DFT results

* scandium aluminum carbide (Sc₃Al₃C) (#227): r²SCAN mean Sc Bader volume 11.7 Å³, mean Al Bader volume 21.0 Å³, mean C Bader volume 20.0 Å³
* manganese gold sulfide (MnAuS₂) (#166): r²SCAN N(EF) including spin-orbit coupling 0.34 per eV per atom